Q: What does DD-PBE0 on HSE06 geometries give for B at a substitutional site paired with Pt at a substitutional site in diamond cubic silicon (No. 227) (charge 0, spin 1/2, about C3v symmetry, nucleus: Si with 1 B at 2.07 Å and 3 Si at 2.38 to 2.40 Å, 2.07 Å from the atom with the most spin, mean of 3 alike) (remark: rough, as it's sensitive to the k-mesh; the isotropic part lacks core polarization)?
A: The isotropic ²⁹Si hyperfine coupling a is 10.6 MHz and the axial ²⁹Si hyperfine coupling b (A∥ = a + 2b) is 0.46 MHz.

Task: estimate the DFT-HSE06 result for Ge on N's site in wurtzite GaN (P63mc) (charge +1, spin 1, about C3v symmetry, nucleus: Ga with 4 N at 1.94 to 1.96 Å, 3.75 Å from the atom with the most spin, mean of 3 alike) (remark: the isotropic part lacks core polarization).
Answer: isotropic ⁶⁹Ga hyperfine coupling a -8.65 MHz and axial ⁶⁹Ga hyperfine coupling b (A∥ = a + 2b) 0.25 MHz